First-principles data

Nb4CoPt3Al4 (Pm), -0.8% uniaxial strain along [010]
functional: r2SCAN
calculated electronic band gap: 0.00 eV

CePt$_2$Al$_3$ (P6/mmm), fixed CeNi$_2$Al$_3$ cell
functional: r2SCAN
calculated electronic band gap: 0.00 eV